compound & space group & case & theory & result \\
\hline
SnSeS & P3m1 & 4 + 4 superlattice & rev-vdW-DF2 & volume 24.7 Å³ per atom \\
RhNiTa$_{2}$ & P2/m & 2 + 2 superlattice & HSE06 hybrid DFT & density of states within about 0.4 eV of the Fermi energy 0.606 states/eV per atom \\
Yb$_{2}$NaKSe$_{4}$ & P$\bar{6}$m2 & 1 + 1 superlattice & DFT (PBEsol) & hole effective mass m$_{h}$* harmonically averaged over directions 0.448 m0 \\
Fe$_{2}$Mn$_{2}$Sc$_{4}$Si$_{3}$Ge & Pm & 2 + 2 superlattice & DFT (PBEsol) & total magnetic moment per atom 0.40 μ_B/atom \\